* polar orthorhombic (Pca21) HfO2 with Ce on 12.5% of the cation sites, (111) film at 0% biaxial strain, one quasi-random Hf28Ce4O64 cell, uniform polarization reversal with oxygen crossing the cation planes, through Pbcm: r²SCAN (remark: the same calculation in r2SCAN+rVV10 missed its lab check; real films switch at far lower fields) intrinsic coercive field for forward switching, from the steepest slope of the energy path 17.0 MV/cm, backward intrinsic coercive field (maximum-slope estimate from the switching path) 17.0 MV/cm
* Mg-Ti co-doped wurtzite AlN with 16.7% Mg and 16.7% Ti on the cation sites, (0001) film, +3% biaxial strain, Al32Mg8Ti8N48 SQS cell, homogeneous polarization switching via the h-BN-like structure: r²SCAN (remark: the same calculation in r2SCAN+rVV10 missed its lab check; real films switch at far lower fields) intrinsic coercive field for forward switching, from the steepest slope of the energy path 10.5 MV/cm, backward intrinsic coercive field (maximum-slope estimate from the switching path) 10.0 MV/cm
* wz-GaN with a cation-site Lu concentration of 33.3%, (0001) film, -3% biaxial strain, Ga32Lu16N48 SQS cell, homogeneous polarization switching via the h-BN-like structure: GGA-PBEsol (remark: the same calculation in r2SCAN+rVV10 missed its lab check; real films switch at far lower fields) intrinsic coercive field for forward switching, from the steepest slope of the energy path 42.8 MV/cm, backward intrinsic coercive field (maximum-slope estimate from the switching path) 44.6 MV/cm
* Ca-Ti co-doped wurtzite Al0.67Sc0.33N with 8.33% Ca and 8.33% Ti on the cation sites, no applied stress, one quasirandom Al24Sc16Ti4Ca4N48 supercell, single-domain homogeneous reversal by way of the h-BN-type structure: GGA-PBEsol (remark: the same calculation in r2SCAN+rVV10 missed its lab check; real films switch at far lower fields) intrinsic coercive field for forward switching, from the steepest slope of the energy path 4.8 MV/cm, backward intrinsic coercive field (maximum-slope estimate from the switching path) 3.1 MV/cm
* polar orthorhombic (Pca21) Hf0.5Zr0.5O2 with Ba on 3.12% of the cation sites and compensating vacancies on 1.56% of the O sites, (111) epitaxial film, biaxial strain of 0%, alloy modelled by one Zr16Hf15BaO63 SQS, spatially uniform switching where the spacer layers turn polar and the polar layers turn into spacers: r²SCAN (remark: the same calculation in r2SCAN+rVV10 missed its lab check; real films switch at far lower fields) intrinsic coercive field for forward switching, from the steepest slope of the energy path 11.8 MV/cm, backward intrinsic coercive field (maximum-slope estimate from the switching path) 10.1 MV/cm
* HfO2:(Sc,V) in the polar Pca2₁ phase, on 6.25% and 6.25% of cation sites respectively, stress-free, one Hf28Sc2V2O64 SQS, homogeneous ferroelectric reversal, oxygen shifting across the cation planes via the Pbcm phase: LDA (remark: the same calculation in r2SCAN+rVV10 missed its lab check; real films switch at far lower fields) intrinsic coercive field for forward switching, from the steepest slope of the energy path 16.0 MV/cm, backward intrinsic coercive field (maximum-slope estimate from the switching path) 11.2 MV/cm
* ZrO2:(Sc,Mo) in the polar Pca2₁ phase, on 6.25% and 3.12% of cation sites respectively, stress-free, one SQS (Zr29Sc2MoO64), homogeneous switching, polar layers become spacers and spacers become polar: r²SCAN (remark: the same calculation in r2SCAN+rVV10 missed its lab check; another path to the same state is lower; real films switch at far lower fields) intrinsic coercive field for forward switching, from the steepest slope of the energy path 11.4 MV/cm, backward intrinsic coercive field (maximum-slope estimate from the switching path) 10.0 MV/cm
* polar orthorhombic (Pca21) Hf0.5Zr0.5O2 with Be on 3.12% of the cation sites and compensating vacancies on 1.56% of the O sites, Zr16Hf15BeO63 SQS (one configuration), (001) film strained biaxially by -2%, collective polarization reversal, anions crossing the cation planes, Pbcm-mediated: LDA (remark: the same calculation in r2SCAN+rVV10 missed its lab check; real films switch at far lower fields) intrinsic coercive field for forward switching, from the steepest slope of the energy path 17.4 MV/cm, backward intrinsic coercive field (maximum-slope estimate from the switching path) 18.9 MV/cm
* polar orthorhombic (Pca21) Hf0.75Zr0.25O2 with La on 12.5% of the cation sites and compensating vacancies on 3.12% of the O sites, stress-free, one SQS (Hf21Zr7La4O62), homogeneous switching, polar layers become spacers and spacers become polar: GGA-PBEsol (remark: the same calculation in r2SCAN+rVV10 missed its lab check; real films switch at far lower fields) intrinsic coercive field for forward switching, from the steepest slope of the energy path 30.1 MV/cm, backward intrinsic coercive field (maximum-slope estimate from the switching path) 3.1 MV/cm
* hexagonal wurtzite Al0.75Sc0.25N with a cation-site Si fraction of 4.17% and an anion-site C fraction of 4.17%, no applied stress, one quasirandom Al34Sc12Si2C2N46 supercell, single-domain homogeneous reversal by way of the h-BN-type structure: GGA-PBEsol (remark: the same calculation in r2SCAN+rVV10 missed its lab check; real films switch at far lower fields) intrinsic coercive field for forward switching, from the steepest slope of the energy path 13.3 MV/cm, backward intrinsic coercive field (maximum-slope estimate from the switching path) 12.2 MV/cm
* polar orthorhombic (Pca21) ZrO2 with Er on 6.25% of the cation sites and compensating vacancies on 1.56% of the O sites, (001) epitaxial film, biaxial strain of +2%, alloy modelled by one Zr30Er2O63 SQS, spatially uniform switching where the spacer layers turn polar and the polar layers turn into spacers: r²SCAN (remark: the same calculation in r2SCAN+rVV10 missed its lab check; probably an upper bound; real films switch at far lower fields) intrinsic coercive field for forward switching, from the steepest slope of the energy path 26.5 MV/cm, backward intrinsic coercive field (maximum-slope estimate from the switching path) 24.0 MV/cm
* wurtzite AlN with Zn on 8.33% of the cation sites and Zr on 8.33% of the cation sites, (0001) film at -3% biaxial strain, one quasi-random Al40Zn4Zr4N48 cell, uniform polarization reversal through the layered hexagonal structure: r2SCAN+rVV10 (remark: this method missed its lab check; real films switch at far lower fields) intrinsic coercive field for forward switching, from the steepest slope of the energy path 47.4 MV/cm, backward intrinsic coercive field (maximum-slope estimate from the switching path) 47.0 MV/cm
* polar Pca2₁ phase of ZrO2 doped with N on 3.12% of anion sites and compensated by vacancies on 1.56% of O sites, Zr32O61N2 supercell of a (111) film at +2% biaxial strain, uniform switching path through Pbcm with oxygen crossing the cation planes: LDA (remark: the same calculation in r2SCAN+rVV10 missed its lab check; real films switch at far lower fields) intrinsic coercive field for forward switching, from the steepest slope of the energy path 16.9 MV/cm, backward intrinsic coercive field (maximum-slope estimate from the switching path) 16.6 MV/cm